InGaZnO$_4$ (amorphous, quench rate = 270 K/ps), O atom (bonded to 1 In, 1 Ga and 1 Zn; 3.19 Å from the defect) at interstitial H (charge -1; as a hydroxyl; nearest metals Zn at 2.5 Å, Ga at 2.6 Å, Zn at 2.6 Å, Ga at 2.8 Å and In at 2.8 Å) / r2SCAN (remark: such values missed their lab check; a learned potential made the glass; it may ionize in a larger cell; metals trap two of the electrons, and in HSE06 such forms are almost never as stable as charge +1) / quadrupole coupling C_Q of ¹⁷O 4.61 MHz / field-gradient asymmetry η 0.82